Calculated properties

When the etch step (*Si)2SiF2 + Cl2(g) → (*Si)SiClF2 + *SiCl (Cl2 breaking the Si-Si back bond; once the site has reacted with 1 F2) on Si(100)-(2×1), with one F on each dimer atom (1.18 nm² cell) is calculated with rev-vdW-DF2//r2SCAN+rVV10 (remark: not checked against measurements; the molecule's second half may instead land elsewhere or escape), the reaction energy ΔEr (product relative to isolated reactants) is -2.34 eV. We ran transition-state theory with Eckart tunneling on r2SCAN-D4//ωB97X-D3(BJ) on the gas-phase silylation Hf(N(CH3)2)3Cp + Si2H6 → Hf(N(CH3)2)2(SiH3)Cp + SiH3N(CH3)2 (remark: not checked against measurements) and found that its decadic logarithm of the reaction rate constant in cm³ per molecule per second at 100 °C in the high-pressure limit is -30.0, its decadic logarithm of the reaction rate constant in cm³ per molecule per second at 200 °C in the high-pressure limit is -27.3, its decadic logarithm of the reaction rate constant in cm³ per molecule per second at 300 °C in the high-pressure limit is -25.5 and its decadic logarithm of the reaction rate constant in cm³ per molecule per second at 400 °C in the high-pressure limit is -24.2. When Li migration by the interstitial mechanism in RhSi (Pnma) (axes b < a < c) is calculated with optB86b-vdW on r2SCAN geometries (remark: not checked against measurements), the Em along [010] is 1.29 eV, the barrier to migration parallel to the (100) plane is 1.43 eV, the barrier to long-range 3D migration is 2.11 eV and the solution energy at the highest saddle point, relative to bulk Li is 2.18 eV. We ran ωB97M-V/SMD//B3LYP-D4 on the breaking of the Si-O bond in a cluster model of SiO₂, Si(OH)₂F-OSi(OH)₃, by H₃PO₄ with H₃O⁺ participation in the aqueous phase (3 further explicit waters, etchant at 1 mol/L, its parts already together, associative path) (remark: this method missed its lab check) and found that its relative Gibbs energy of the pre-reactive complex (25 °C, separated reactants as zero) is 12.3 kJ mol⁻¹, its G(TS1) − G(separated reactants) for Si–O formation at 25 °C is 52.4 kJ mol⁻¹, its Gibbs free energy of the first intermediate (adduct) relative to the separated reactants at 25 °C is 39.6 kJ mol⁻¹, its Gibbs free energy of the second transition state (H transfer) relative to the separated reactants at 25 °C is 63.5 kJ mol⁻¹, its Gibbs free energy of the second intermediate (adduct) relative to the separated reactants at 25 °C is 55.3 kJ mol⁻¹ and its Gibbs energy ΔG of the Si–O bond-breaking transition state TS3 at 25 °C referenced to infinitely separated reactants is 55.3 kJ mol⁻¹. When an ordered monolayer of the carboxylic acid C9H18O2 (R-COOH → RCOO* + ½ H2, R = octyl) on clean Al(111) (3.63 molecules per nm², 1 per cell) is calculated with BEEF-vdW on rev-vdW-DF2 geometries (remark: not checked against measurements), the φ (uncoated substrate) is 4.29 eV. When NH₃* dissociation to NH₂* and H* on the Al/Co-terminated CoAl(110) surface at a preadsorbed Al(CH₃) coverage of 6.6 nm⁻² (0.91 nm² cell) is calculated with harmonic transition-state theory on RPBE//rev-vdW-DF2 (remark: the layer rearranges into a higher form than its reference, and a lower one may exist; the reactant is unbound in this method, so this means little), the base-10 logarithm of the forward reaction rate constant in s⁻¹ at 200 °C is -0.1, the base-10 logarithm of the forward reaction rate constant in s⁻¹ at 300 °C is 2.1 and the base-10 logarithm of the forward reaction rate constant in s⁻¹ at 400 °C is 3.7. We ran r2SCAN molecular dynamics on one impact of a neutral 25 eV Ne atom on structurally rearranged amorphous Si₃N₄ surface bearing NH₂ and NH groups (incident along the normal, on a line that passes 1.12 Å from N 4.2 Å below the top and 0.41 Å from Si 5.2 Å below the top, slab at 0 K, depths below the host's highest atom, negative above it) (remark: one trajectory, not a mean; a learned potential made the glass) and found that its potential energy gain after 147.4 fs is 7.15 eV, its potential energy gain after 187.9 fs is 5.89 eV and its potential energy gain after 228.4 fs is 5.87 eV. We ran r2SCAN+rVV10 on the ligand transfer F* + In(CH3)3 → CH3* + InF(CH3)2, which hands CH3 to a top Mg atom (originally bonded to 5 F) on (110) MgF₂ (1.58 nm² cell) and found that its zero-point energy change upon adsorption prior to reaction is 0.01 eV. We ran PBEsol ΔSCF on r2SCAN+rVV10 geometries on a surface Ta atom (bonded to H and 10 Ta; level with the adsorbate-free surface's top heavy atom; one of 2 alike) beside reacted GaEt3 (split into C2H5Ga (on Ta), C2H5 (on Ta), C2H4 (on Ta) and H (on Ta)) on clean Ta(110) (coverage 0.81 per nm²) (remark: its lab check passed, but had no case like this; other products may be lower) and found that its BE(Ta 4f7/2) relative to the Fermi edge with single-line experimental calibration is 21.98 eV and its Ta 4f7/2 chemical shift referenced to the substrate's own Ta 4f7/2 line is 0.41 eV. We ran r2SCAN+rVV10 on the reaction Zn-O + CH3OH → Zn-OCH3 + H-O of one molecule with one Zn-O bond in InGaZnO₄ (amorphous) (at one 1.97 Å bond picked for a low transition state, with the attacked Zn bonded to 4 O, and the leaving O to 2 Zn and 2 In at angles of 84°, 113° and 166° to the bond) (remark: barely checked against measurements; a learned potential made the glass; other bonds change too; probably about 0.2 eV too low, to judge by coupled cluster on molecules; the search is unsure in glasses with a metal; the highest of 2 saddles; a higher saddle may lie on the way) and found that its reaction barrier measured from the free molecule and the empty glass is 0.76 eV. When sphalerite-type GaN with Mg and Ta occupying 4.17% and 2.08% of the cation sublattice, respectively (stress-free, one quasi-random Ga45Mg2TaN48 cell) is calculated with LDA (remark: not checked against measurements), the relative energy with respect to the wurtzite phase is 22.3 meV per formula unit. When a Zn atom (bonded to 4 O; 2.37 Å from the defect) at interstitial H (charge -1; as H on metal; nearest metals Zn at 1.6 Å, In at 1.8 Å, Zn at 2.4 Å, Zn at 2.9 Å and Zn at 3.1 Å) in amorphous indium zinc oxide with an atomic In:Zn ratio of 1:2 is calculated with r2SCAN (remark: such values missed their lab check; a learned potential made the glass; usually not the lowest form at this charge), the ⁶⁷Zn quadrupolar coupling constant C_Q is 16.4 MHz and the electric field gradient asymmetry parameter is 0.45. When Rh_i in amorphous ZrSiO₄ (charge +2, Fermi level at mid-gap, mean over cells' lowest sites) is calculated with DD-PBE0 on r2SCAN geometries (remark: not checked against measurements; a learned potential made the glass), the solution energy (atomic Rh reference) is -2.94 eV. We ran r2SCAN+rVV10 on r2SCAN geometries on cleavage fracture on a (100) plane decorated with Ga_Mo substitutional defects in molybdenum (Im-3m) (2.52 Ga per nm² or 1 per 4 primitive cells of the plane, neutral cell, cut between atomic planes 1.58 Å apart) (remark: the same calculation in r2SCAN missed its lab check; r2SCAN probably overstates the clean faces' magnetism) and found that its change in relaxed work of separation per Ga atom (bulk-to-surface segregation energy, negative if embrittling) is -1.86 eV and its relaxed (W_sep − W_sep,pure)/W_sep,pure is -10.0 %. When the reaction CH3N(C)CH2CNCH* → CH3N(C)CH2CNC* + H* on Co(0001) is calculated with r2SCAN+rVV10//rev-vdW-DF2 (remark: the same calculation in rev-vdW-DF2 missed its lab check; its magnetic state may differ from rev-vdW-DF2's), the forward barrier Ea,fwd, referenced to the adsorbed reactant is 0.48 eV. We ran HSE06 on r2SCAN geometries on diamond-structure Ge (Fd-3m) in which Be replaces 1.56% of the atoms (N_Be = 6.8×10²⁰ cm⁻³) (periodic array of neutral dopants, at the undoped r2SCAN lattice, no spin-orbit coupling, conduction band edge taken at L) (remark: this method missed its lab check) and found that its increase in the absorption threshold energy on adding the same number of holes to the undoped host in jellium is 0.837 eV, its hole optical effective mass (undoped host, same hole concentration, jellium background) is 0.315 mₑ and its unscreened plasma energy Ep of the host crystal with the same hole density compensated by jellium instead of dopant ions is 2.45 eV. We ran LAK on r2SCAN geometries on a Ga atom (bonded to 4 O; 3.83 Å from the defect) at an O vacancy (charge +2; the missing O was bonded to 1 Ga and 3 Zn; nearest metals Zn at 2.2 Å, Zn at 2.3 Å, Zn at 2.3 Å, Ga at 2.7 Å and Zn at 3.2 Å) in a-InGaZnO (In:Ga:Zn = 1:1:2) (remark: such values missed their lab check; a learned potential made the glass; the sign means little, as η is near 1) and found that its ⁷¹Ga quadrupolar coupling constant C_Q is -18.2 MHz. When a N-on-O substitution in corundum (alumina) (net spin 0 μB at charge +3 and 1 μB at charge +2) is calculated with HISS (remark: it has rearranged away from the named sites; a lower electronic state was found; such barriers missed their lab check, and real ones can be far lower), the electron capture barrier from Marcus theory (initial charge state +3) is 0.72 eV, the ΔEb for hole capture, q = +2 (classical, from potential energy curves along the configuration coordinate) is 0.44 eV and the Marcus activation energy for hole capture by the defect in charge state +2 is 0.46 eV. When an O atom (bonded to 3 Ga; 3.43 Å from the defect) at interstitial H (charge -1; as a hydroxyl; nearest metals Ga at 2.4 Å, Ga at 2.4 Å, Ga at 2.9 Å, Ga at 3.3 Å and Ga at 3.4 Å) in a-Ga₂O₃ is calculated with r2SCAN (remark: such values missed their lab check; a learned potential made the glass; metals trap two of the electrons; includes a lasting rearrangement of the glass), the ¹⁷O NMR quadrupolar coupling parameter C_Q is 5.51 MHz and the electric field gradient asymmetry parameter is 0.46. When an ordered monolayer of the carboxylic acid C7HF5O2 (R-COOH → RCOO* + ½ H2, R = pentafluorophenyl) on clean Ru(0001) is calculated with optB88-vdW on rev-vdW-DF2 geometries (remark: not checked against measurements; a small difference, which magnifies errors), the grafting energy per additional molecule between grafting densities of 2.65 and 3.17 nm⁻² (negative = favourable) is -2.8 eV and the grafting energy per additional molecule between grafting densities of 3.17 and 3.97 nm⁻² (negative = favourable) is -2.6 eV. We ran PBEsol on HSE06 geometries on vanadium (V, which isn't a vacancy) on Si's site in 3C-SiC (F-43m) (3C polytype, charge 0, spin 1/2, about D2d symmetry, nucleus: Si with 4 C at 1.87 to 1.89 Å, 3.1 Å from the atom with the most spin, mean of 8 alike) (remark: not a gapped ground state in this method; the isotropic part lacks core polarization) and found that its ²⁹Si isotropic hyperfine coupling constant is -20.9 MHz and its ²⁹Si dipolar hyperfine coupling T (A∥ = a_iso + 2T) is -1.05 MHz. We ran r2SCAN on an added Ti atom (bonded to 7 O at 1.92 to 2.32 Å; 3.2 Å into the monoclinic HfO2(010) from the electrode's outer plane) at Ti on Hf's site (3.2 Å into the monoclinic HfO2(010) from the electrode's outer plane) in a stack of m-HfO₂(010) between two Mo(110) contacts (5.6 extra O/nm²) (remark: one small model of the interface) and found that its Ti Bader charge (ground state) is 2.31 e and its change in the atom's electron count on creating its core hole, for bands within about 1 eV of the Fermi level is 1.29. When the layered Ruddlesden-Popper perovskite Ba₅Sn₄O₁₃ (stress-free, space group I4/mmm) is calculated with r2SCAN+rVV10 (remark: not checked against measurements), the average Ba bond length is 2.883 Å, the shortest nearest-neighbour bond length at Ba sites is 2.638 Å, the effective coordination number (ECoN) of Ba is 10.7, the largest deviation of Ba from its ideal lattice site is 0.04 Å, the average Sn bond length is 2.064 Å and the shortest nearest-neighbour bond length at Sn sites is 2.059 Å. We ran G0W0@ωB97X-D3(BJ)//ωB97X-D3(BJ) on gaseous In(allyl) (name: (allyl)indium) (remark: a structure keeps a stray imaginary mode) and found that its binding energy of occupied level 1 counted down from the HOMO, degenerate levels counted once is 7.5 eV.